Simulation summary

Q: What does r2SCAN+rVV10 give for hydrochlorothiazide form I (C7H8ClN3O4S2)?
A: The 2p-projected electron count per C site in the occupied bands is 2.7, the barycentre of the filled part of the C 2p band referenced to the valence band edge Ev is -5.54 eV, the 1s-projected electron count per H site in the occupied bands is 0.6, the barycentre of the filled part of the H 1s band referenced to the valence band edge Ev is -6.97 eV, the 2p-projected electron count per O site in the occupied bands is 4.8 and the barycentre of the filled part of the O 2p band referenced to the valence band edge Ev is -3.94 eV.